Calculated properties

[r²SCAN + T-matrix and Boltzmann transport] 3C-silicon carbide (F-43m), molybdenum on the carbon site, 1×10²⁰ cm⁻³ defects in the +2 charge state, Mo displaced from the lattice site on relaxation, without phonon–carrier scattering (remark: this method missed its lab check on dopants that give free carriers): mean phonon-defect scattering rate from the mass change alone (2 THz) = 0.72 ns⁻¹, mean phonon-defect scattering rate from the mass change alone (3 THz) = 5.3 ns⁻¹, mean phonon-defect scattering rate from the mass change alone (4 THz) = 31 ns⁻¹, mean phonon-defect scattering rate from the mass change alone (6 THz) = 360 ns⁻¹, mean phonon-defect scattering rate from the mass change alone (8 THz) = 96 ns⁻¹, mean phonon-defect scattering rate from the mass change alone (12 THz) = 69 ns⁻¹
[PBEsol (partly with r²SCAN force constants) + T-matrix and Boltzmann transport] alpha-Ga2O3 (R-3c), F on O's site, charge +1, no free-carrier scattering, 1e20 defects/cm³ (remark: the same calculation in r2SCAN missed its lab check on dopants that give free carriers): mean phonon-defect scattering rate from the mass change alone (1.5 THz) = 0.00045 ns⁻¹, mean phonon-defect scattering rate from the mass change alone (2 THz) = 0.0014 ns⁻¹, mean phonon-defect scattering rate from the mass change alone (3 THz) = 0.0063 ns⁻¹, mean phonon-defect scattering rate from the mass change alone (4 THz) = 0.012 ns⁻¹, mean phonon-defect scattering rate from the mass change alone (6 THz) = 0.011 ns⁻¹, mean phonon-defect scattering rate from the mass change alone (8 THz) = 1.8 ns⁻¹
[HSE06 (partly with r²SCAN force constants) + T-matrix and Boltzmann transport] alpha-Al2O3 (R-3c), N on O's site, charge -1, no free-carrier scattering, 1e20 defects/cm³ (remark: the same calculation in r2SCAN missed its lab check on dopants that give free carriers): mean phonon-defect scattering rate from the mass change alone (2 THz) = 0.00038 ns⁻¹, mean phonon-defect scattering rate from the mass change alone (3 THz) = 0.0019 ns⁻¹, mean phonon-defect scattering rate from the mass change alone (4 THz) = 0.0060 ns⁻¹, mean phonon-defect scattering rate from the mass change alone (6 THz) = 0.031 ns⁻¹, mean phonon-defect scattering rate from the mass change alone (8 THz) = 0.072 ns⁻¹, mean phonon-defect scattering rate from the mass change alone (12 THz) = 2.2 ns⁻¹
[HSE06 (partly with r²SCAN force constants) + T-matrix and Boltzmann transport] C (Fd-3m), Mn on C's site, charge +1, 2 unpaired electrons, no free-carrier scattering, 1e20 defects/cm³ (remark: the same calculation in r2SCAN missed its lab check on dopants that give free carriers; leaves out scattering by the defect's spin or reorientation; from a small supercell, whose images affect the defect strongly): mean phonon-defect scattering rate from the mass change alone (4 THz) = 0.64 ns⁻¹, mean phonon-defect scattering rate from the mass change alone (6 THz) = 4.6 ns⁻¹, mean phonon-defect scattering rate from the mass change alone (8 THz) = 27 ns⁻¹, mean phonon-defect scattering rate from the mass change alone (12 THz) = 370 ns⁻¹, mean phonon-defect scattering rate from the mass change alone (16 THz) = 97 ns⁻¹, mean phonon-defect scattering rate from the mass change alone (24 THz) = 73 ns⁻¹